formula	case	method	remark	result
NiCl on Al/Ni-terminated NiAl(110) at an initial Al adatom coverage of 12.8 × 10¹⁴ cm⁻²	0.94 nm² surface supercell	optB88-vdW//rev-vdW-DF2	the same calculation in rev-vdW-DF2 missed its lab check on clean surfaces	formation energy w.r.t. Ni(s) + HCl(g) + H2(g) -1.67 eV; adsorption energy relative to that on the clean surface (positive = destabilized) -1.09 eV
Si on C's site near the interface of SiO2 on 4H-SiC(1-100)	1.0 Å into the 4H-SiC from interface 2, at a site bonded to 4 Si, Fermi level at the VBM of 4H-SiC, against Si and graphite	r2SCAN	one site in one model; its rebonding leaves an atom further out short of a bond; not checked against measurements	defect formation energy in charge state +2 4.21 eV
Cl_i in a-In-Ga-Zn-O (In:Ga:Zn = 2:1:2)	mean over sites, EF = E_CBM, vs. ½Cl2	HISS	a learned potential made the glass; not checked against measurements	formation energy in charge state -1 -1.31 eV
SiH2CH3* on CH3-precovered Ni-terminated δ-Ni2Si(100) (cell axes ordered b < a < c, 7.6 CH3 per nm²)	1.05 nm² surface supercell	r2SCAN+rVV10//rev-vdW-DF2	the same calculation in rev-vdW-DF2 missed its lab check on clean surfaces; the surface itself rearranges; the layer rearranges into a higher form than its reference, and a lower one may exist; the search may have missed a lower arrangement of the layer	reaction energy to form it from the gases CH4, SiH4 and H2 0.23 eV; adsorption energy relative to that on the clean surface (positive = destabilized) 2.28 eV
N on O's site near the interface of SiO2 on Si(001)	0.3 Å into the Si from interface 2, at a site bonded to 2 Si, Fermi level at the VBM of Si, against N2 molecules and O2 molecules	HSE06	one site in one model; includes a wider rearrangement of the stack; its depth differs with its charge; not checked against measurements	defect formation energy in charge state +1 4.15 eV
O vacancy near the SiO2/polar-Al0.25Ga0.75N interfaces	SiO2/Al0.25Ga0.75N interface #2 (N-polar, (000-1)), 1.4 Å on the amorphous SiO2 side, bonded to 2 Si, EF at the valence-band top of Al0.25Ga0.75N, O2 molecules as reference	HISS	one site in one model; not converged with the cell's size; not checked against measurements	defect formation energy in charge state +2 0.56 eV
interstitial In near the a-SiO2/a-InGaZnO4 interface in structure model 2	5.1 Å into the amorphous InGaZnO4 from interface 1, bonded to 5 O at charge +3, Fermi level at the VBM of amorphous InGaZnO4, against tetragonal In	r2SCAN	one site in one model; includes a wider rearrangement of the stack; the defect moves or rebonds away from this site; not converged with the cell's size; an unsure charge correction; not checked against measurements	defect formation energy in charge state +3 -4.80 eV
Me-amd adsorbed on Co(0001)	Me-amd: N,N'-dimethylacetamidinate	r2SCAN+rVV10//rev-vdW-DF2	the same calculation in rev-vdW-DF2 missed its lab check	reaction energy to form it from the gases CH4, NH3 and H2 3.52 eV
O vacancy near the interface of amorphous Al2O3 on the (001) surface of bixbyite In2O3	4.1 Å into the amorphous Al2O3 from interface 2, at a site bonded to 3 Al, Fermi level at the VBM of bixbyite In2O3, against O2 molecules	HISS	one site in one model; not checked against measurements	defect formation energy in charge state +1 2.40 eV; defect formation energy in charge state 0 6.96 eV
N on O's site near the interface of amorphous Al2O3 on amorphous InGa3Zn2O8	2.5 Å into the amorphous InGa3Zn2O8 from interface 1, at a site bonded to 2 Ga + 2 Zn, Fermi level at the VBM of amorphous InGa3Zn2O8, against N2 molecules and O2 molecules	HSE06	one site in one model; includes a wider rearrangement of the stack; not checked against measurements	defect formation energy in charge state +1 2.64 eV
interstitial O near the interface of Al2O3 on Al0.25Ga0.75N(0001)	5.4 Å into the Al0.25Ga0.75N from interface 2, the N face, (000-1), of Al0.25Ga0.75N against Al2O3, bonded to 2 Al + 2 Ga at charge +2, bonded to 2 Al + 1 N at charge 0, Fermi level at the VBM of Al0.25Ga0.75N, against O2 molecules	HSE06	one site in one model; not checked against measurements	defect formation energy in charge state 0 0.99 eV
atomic H on IrSi(011) (axes b < a < c, Si-terminated) already carrying 12.7 H per square nanometre	1.57 nm² surface supercell	RPBE//rev-vdW-DF2	the same calculation in rev-vdW-DF2 missed its lab check on clean surfaces	E_f [reference species: H2(g)] -0.11 eV; adsorption energy relative to that on the clean surface (positive = destabilized) 0.12 eV
adsorbed SiBr2Cl on the silicon-terminated (210) surface of HfSi (indexed with b < c < a)	-	rev-vdW-DF2	this method missed its lab check; some starts fell apart, so it may be short-lived	formation energy with HCl(g), SiH4(g), HBr(g) and H2(g) as reference species -4.49 eV
CH2 coadsorbed with EtCp on Rh(111) (EtCp preadsorbed at 1.9 nm⁻²)	1.57 nm² surface supercell	rev-vdW-DF2	this method missed its lab check on clean surfaces	reaction energy of formation from gaseous CH4 and gaseous H2 0.85 eV
atomic B adsorbed on Ir(100)	-	rev-vdW-DF2	this method missed its lab check	reaction energy of formation from gaseous BH3 and gaseous H2 -2.45 eV
SiH3SiH2 on Si-terminated C54 TiSi2(111) with 5.9 preadsorbed I atoms per nm²	1.36 nm² surface supercell	RPBE//rev-vdW-DF2	the same calculation in rev-vdW-DF2 missed its lab check on clean surfaces; the layer rearranges into a higher form than its reference, and a lower one may exist; the layer has a lower arrangement that the search missed	reaction energy of formation from gaseous SiH4 and gaseous H2 0.84 eV; adsorption energy relative to that on the clean surface (positive = destabilized) 0.72 eV
atomic Si adsorbed on Co/Si-terminated CoSi(100) precovered with 13.7 Si per nm²	1.17 nm² surface supercell	optB88-vdW//rev-vdW-DF2	the same calculation in rev-vdW-DF2 missed its lab check on clean surfaces; the surface itself rearranges	reaction energy of formation from gaseous SiH4 and gaseous H2 0.23 eV; adsorption energy relative to that on the clean surface (positive = destabilized) 0.38 eV
interstitial O near the interface of HfO2/SiO2 on Si(110)	7.1 Å into the Si from interface 1, the upper (110) face of Si against SiO2, bonded to 2 Si at charge 0, Fermi level at the VBM of Si, against O2 molecules	HSE06	one site in one model; not checked against measurements	defect formation energy in charge state 0 -2.70 eV
C2H5 adspecies on the Al termination of Ni2Al3(10-11)	-	optB88-vdW//rev-vdW-DF2	the same calculation in rev-vdW-DF2 missed its lab check	reaction energy of formation from gaseous CH4 and gaseous H2 0.40 eV
Al vacancy near the Si3N4/polar-Al0.25Ga0.75N interfaces	5.8 Å into the Al0.25Ga0.75N from interface 1, the metal face, (0001), of Al0.25Ga0.75N against Si3N4, at a site bonded to 4 N, Fermi level at the VBM of Al0.25Ga0.75N, against fcc Al	r2SCAN	one site in one model; not checked against measurements	defect formation energy in charge state 0 9.33 eV; defect formation energy in charge state -1 10.39 eV; defect formation energy in charge state -2 11.82 eV; defect formation energy in charge state -3 13.65 eV
interstitial H near the interface of HfO2 on Si(001)	0.6 Å into the amorphous HfO2 from interface 2, the lower (001) face of Si against HfO2, bonded to 1 O at charge +1, bonded to 1 Si at charge -1, Fermi level at the VBM of Si, against H2 molecules	r2SCAN	one site in one model; not checked against measurements	defect formation energy in charge state +1 -0.19 eV; defect formation energy in charge state 0 1.04 eV; defect formation energy in charge state -1 0.83 eV
COOH adsorbed on Ru(0001) already carrying 11.8 F adatoms per square nanometre	1.02 nm² surface supercell	rev-vdW-DF2	this method missed its lab check on clean surfaces	reaction energy to form it from the gases H2O, CH4 and H2 1.70 eV; adsorption energy relative to that on the clean surface (positive = destabilized) 0.69 eV
CH2NH2 on Al/Cu-terminated η2-CuAl(001) (axis setting b < c < a)	-	RPBE//rev-vdW-DF2	the same calculation in rev-vdW-DF2 missed its lab check	reaction energy to form it from the gases CH4, NH3 and H2 0.53 eV
CH3C(CH)CH3 at Al-terminated ZrAl3(110) (D0₂₃ phase)	-	rev-vdW-DF2	this method missed its lab check	reaction energy of formation from gaseous CH4 and gaseous H2 2.75 eV
near-interface V_As in a pseudomorphic Al0.25Ga0.75As/GaAs(001) heterostructure	0.7 Å into the GaAs from interface 1, at a site bonded to 4 Ga, Fermi level at the VBM of GaAs, against grey As	HISS	one site in one model; not checked against measurements	defect formation energy in charge state +3 3.03 eV; defect formation energy in charge state +2 3.28 eV; defect formation energy in charge state +1 3.34 eV; defect formation energy in charge state 0 4.34 eV; defect formation energy in charge state -1 5.26 eV
O interstitial near the amorphous HfO2/amorphous In3GaZn2O8 interface	5.9 Å into amorphous HfO2 from interface 1, bonded to 2 Hf + 1 O at charge +2 and to 3 Hf at charge -2, EF at the VBM of amorphous In3GaZn2O8, relative to O2 molecules	HSE06	one site in one model; includes a wider rearrangement of the stack; the defect moves or rebonds away from this site; not converged with the cell's size; its depth differs with its charge; not checked against measurements	defect formation energy in charge state -2 3.61 eV
SiH2N(CH3)2 adsorbate on the Co/Si-terminated CoSi2(110) facet	-	optB88-vdW//rev-vdW-DF2	the same calculation in rev-vdW-DF2 missed its lab check	formation energy with CH4(g), NH3(g), SiH4(g) and H2(g) as reference species 0.16 eV